Calculated properties

bare cubic TaN(100), distorted, surface Ta atom (bonded to 5 N, and to As of the adsorbate; 0.6 Å below the adsorbate-free surface's top heavy atom; one of 2 alike) beside reacted AsH3 (split into AsH2 (on Ta) and H (on Ta)), coverage 0.65 per nm² / PBEsol ΔSCF on r2SCAN+rVV10 geometries (remark: its lab check passed, but had no case like this; the thin slab distorts; the surface is metastable, as it has a lower form; the slab is probably too thin, so it may be 0.4 eV off; its calibration, in a metal, may not carry over; other products may be lower) / core-level Ta 4f7/2 binding energy (from the Fermi level, calibrated to one measured line) 23.56 eV